At the PBEsol on HSE06 geometries level, C on O's site next to C on O's site in alpha-quartz SiO2 (P3221) (charge -1, spin 1/2, about C1 symmetry) shows a sum of C atomic spin populations of 0.71 electrons, a sum of O atomic spin populations of 0.14 electrons and a sum of Si atomic spin populations of 0.15 electrons.